Formula  System  Method  Remark  Result
single O atom inserted into amorphous Ni50Ta50  mean value for the set of cells  r2SCAN  not checked against measurements; a learned potential made the glass  zero-point correction to the activation energy of permeation (from triplet O2 gas) 0.01 eV
an extra Br atom in amorphous TiSi  mean over cells  r2SCAN  not checked against measurements; a saddle's energy may be too low, if the glass itself settled; an unconverged hop may be higher; the chain of hops may not join up in DFT; a learned potential made the glass  ZPE correction to E_perm from Br2 gas 0.02 eV